DFT results

At the DFT-HSE06 level, Tc$_\text{Si}$ in 4H-SiC (minimum-energy configuration at every charge state) (remark: its two charges lie on unlike sites or axes; not checked against measurements) shows a Fermi level above E$_{V}$ at which the stable charge state changes between 0 and -1, for a hydrostatic volume change of -1.5% of 2.399 eV, a Fermi level above E$_{V}$ at which the stable charge state changes between 0 and -1, for a hydrostatic volume change of +1.5% of 2.366 eV, a CTL (0/-1) referenced to the valence band edge, -2% in-plane biaxial strain on (001) of 2.289 eV, a CTL (0/-1) referenced to the valence band edge, +2% in-plane biaxial strain on (001) of 2.297 eV, a Fermi level above E$_{V}$ at which the stable charge state changes between 0 and -1, for the lowest-energy defect orientation at -1% strain under uniaxial stress along [100] of 2.326 eV and a Fermi level above E$_{V}$ at which the stable charge state changes between 0 and -1, for the lowest-energy defect orientation at +1% strain under uniaxial stress along [100] of 2.356 eV. According to DFT-HSE06, the F$_\text{O}$–V$_\text{Hf}$ center in ferroelectric orthorhombic HfO$_{2}$ (minimum-energy configuration at every charge state) (remark: its two charges lie on unlike sites or axes; not checked against measurements) has a Fermi level above E$_{V}$ at which the stable charge state changes between -1 and -3, for a hydrostatic volume change of -1.5% of 1.765 eV, a Fermi level above E$_{V}$ at which the stable charge state changes between -1 and -3, for a hydrostatic volume change of +1.5% of 1.711 eV, a CTL (-1/-3) referenced to the valence band edge, -2% in-plane biaxial strain on (001) of 1.800 eV, a CTL (-1/-3) referenced to the valence band edge, +2% in-plane biaxial strain on (001) of 1.660 eV, a thermodynamic transition level ε(-1/-3) relative to the valence band maximum, uniaxial stress along [100] giving -1% strain of 1.760 eV and a thermodynamic transition level ε(-1/-3) relative to the valence band maximum, uniaxial stress along [100] giving +1% strain of 1.716 eV. According to DFT-HSE06, the N$_\text{O}$–Ti$_\text{Ga}$ center in monoclinic Ga$_{2}$O$_{3}$ (minimum-energy configuration at every charge state) (remark: the pair may not be bound; the supercell may bias an open shell's anisotropy; not checked against measurements) has a Fermi level above E$_{V}$ at which the stable charge state changes between +1 and 0, for a hydrostatic volume change of -1.5% of 1.742 eV, a Fermi level above E$_{V}$ at which the stable charge state changes between +1 and 0, for a hydrostatic volume change of +1.5% of 1.777 eV, a CTL (+1/0) referenced to the valence band edge, -2% in-plane biaxial strain on (001) of 1.693 eV, a CTL (+1/0) referenced to the valence band edge, +2% in-plane biaxial strain on (001) of 1.730 eV, a thermodynamic transition level ε(+1/0) relative to the valence band maximum, uniaxial stress along [100] giving -1% strain of 1.750 eV and a thermodynamic transition level ε(+1/0) relative to the valence band maximum, uniaxial stress along [100] giving +1% strain of 1.768 eV. According to DFT-HSE06, Ge on Al's site next to interstitial H in alpha-Al2O3 (space group R-3c) (in its lowest form at each charge) (remark: the supercell may bias an open shell's anisotropy; not checked against measurements) has a Fermi level above E$_{V}$ at which the stable charge state changes between -1 and -2, for a hydrostatic volume change of -1.5% of 6.208 eV, a Fermi level above E$_{V}$ at which the stable charge state changes between -1 and -2, for a hydrostatic volume change of +1.5% of 5.903 eV, a CTL (-1/-2) referenced to the valence band edge, -2% in-plane biaxial strain on (001) of 6.268 eV, a CTL (-1/-2) referenced to the valence band edge, +2% in-plane biaxial strain on (001) of 5.600 eV, a thermodynamic transition level ε(-1/-2) relative to the valence band maximum, uniaxial stress along [100] giving -1% strain of 6.090 eV and a thermodynamic transition level ε(-1/-2) relative to the valence band maximum, uniaxial stress along [100] giving +1% strain of 5.973 eV. According to DFT-HSE06, Ga on Si's site next to interstitial C in diamond cubic Si (space group Fd-3m) (in its lowest form at each charge) has a Fermi level above E$_{V}$ at which the stable charge state changes between 0 and -1, for a hydrostatic volume change of -1.5% of 0.743 eV, a Fermi level above E$_{V}$ at which the stable charge state changes between 0 and -1, for a hydrostatic volume change of +1.5% of 0.758 eV, a (0/-1) transition level above the valence band maximum under -2% biaxial (001) in-plane strain, for the lowest-energy orientation of 0.564 eV, a (0/-1) transition level above the valence band maximum under +2% biaxial (001) in-plane strain, for the lowest-energy orientation of 0.554 eV, a Fermi level above E$_{V}$ at which the stable charge state changes between 0 and -1, for the lowest-energy defect orientation at -1% strain under uniaxial stress along [110] of 0.667 eV and a Fermi level above E$_{V}$ at which the stable charge state changes between 0 and -1, for the lowest-energy defect orientation at +1% strain under uniaxial stress along [110] of 0.672 eV. According to DFT-HSE06, the Al$_\text{Si}$–V$_\text{N}$ center in β-Si$_{3}$N$_{4}$ (space group #176) (minimum-energy configuration at every charge state) (remark: not checked against measurements) has a Fermi level above E$_{V}$ at which the stable charge state changes between +2 and 0, for a hydrostatic volume change of -1.5% of 0.819 eV, a Fermi level above E$_{V}$ at which the stable charge state changes between +2 and 0, for a hydrostatic volume change of +1.5% of 1.057 eV, a CTL (+2/0) referenced to the valence band edge, -2% in-plane biaxial strain on (001) of 0.563 eV, a CTL (+2/0) referenced to the valence band edge, +2% in-plane biaxial strain on (001) of 1.340 eV, a Fermi level above E$_{V}$ at which the stable charge state changes between +2 and 0, for the lowest-energy defect orientation at -1% strain under uniaxial stress along [100] of 0.889 eV and a Fermi level above E$_{V}$ at which the stable charge state changes between +2 and 0, for the lowest-energy defect orientation at +1% strain under uniaxial stress along [100] of 1.002 eV. According to DFT-HSE06, the B$_\text{C}$–H$_\text{i}$ center in diamond (C) (minimum-energy configuration at every charge state) (remark: the pair may not be bound) has a Fermi level above E$_{V}$ at which the stable charge state changes between 0 and -1, for a hydrostatic volume change of -1.5% of 4.429 eV, a Fermi level above E$_{V}$ at which the stable charge state changes between 0 and -1, for a hydrostatic volume change of +1.5% of 4.216 eV, a (0/-1) transition level above the valence band maximum under -2% biaxial (001) in-plane strain, for the lowest-energy orientation of 4.417 eV, a (0/-1) transition level above the valence band maximum under +2% biaxial (001) in-plane strain, for the lowest-energy orientation of 3.820 eV, a Fermi level above E$_{V}$ at which the stable charge state changes between 0 and -1, for the lowest-energy defect orientation at -1% strain under uniaxial stress along [110] of 4.243 eV and a Fermi level above E$_{V}$ at which the stable charge state changes between 0 and -1, for the lowest-energy defect orientation at +1% strain under uniaxial stress along [110] of 4.113 eV.